When Zr substituting for Ta (site 2 of 2) in K2BaTa3O9 (space group P-3m1) (1 in 6) is calculated with rMS-RPBEl, the average DOS within approximately ±0.4 eV of the Fermi level is 0.118 states/eV per atom.
We ran optB88-vdW on Y2Pd4GaSn3 (space group P-4m2) and found that its average DOS within approximately ±0.4 eV of the Fermi level is 0.516 states/eV per atom.